clean TiN(100), reaction [C4H9S]* + ZrCp(NMe2)3 → NMe2* + [C4H9S]Zr(C5H5)(NMe2)2 (ZrCp(NMe2)3 = (cyclopentadienyl)tris(dimethylamido)zirconium) at a full inhibitor layer of butanethiol (bound by BuSH → C4H9S* + ½ H2; 5.6 per nm²), 1.78 nm² cell, gas at 10 Pa | transition-state theory on optB88-vdW//r2SCAN+rVV10 (remark: not checked against measurements; a structure isn't fully relaxed; from a constrained structure, not a true saddle; the reference layer relaxed to a lower form; with estimated vibrations) | log10 of the rate constant from the adsorbed state in s⁻¹ at 250 °C -66.8
bare Cu(111), reaction [C4H9S]* + Hf(MeCp)2Me2 → Me* + [C4H9S]Hf(MeCp)2Me (Hf(MeCp)2Me2 = dimethylbis(methylcyclopentadienyl)hafnium) at a full inhibitor layer of butanethiol (bound by BuSH → C4H9S* + ½ H2; 6.1 per nm²), 1.48 nm² cell, gas at 10 Pa | transition-state theory on optB88-vdW//r2SCAN+rVV10 (remark: not checked against measurements; a structure isn't fully relaxed; a surface atom is drawn up, over an unknown barrier; an inhibitor lifts off the surface, over an unknown barrier; from a constrained structure, not a true saddle; its electronic state is in doubt; with estimated vibrations) | log10 of the rate constant from the adsorbed state in s⁻¹ at 250 °C -19.8